DFT results

Calculations on trigonal Cd$_{3}$Si$_{13}$P$_{12}$Cl$_{10}$ (#157) with r²SCAN+rVV10 yield a bulk modulus of 27 GPa.